DFT results

At the rev-vdW-DF2//r2SCAN+rVV10 level, the reaction [CH3O3S]* + HfCl4 → Cl* + [CH3O3S]HfCl3* at a full inhibitor layer of methanesulfonic acid (bound by MeSO3H → CH3SO3* + ½ H2; 5.7 per nm²) on bare Ru(0001) (1.57 nm² cell) (remark: not checked against measurements; the top may be a constrained point on the way into the layer) shows an apparent barrier (transition state vs. separated reactants) of -0.04 eV.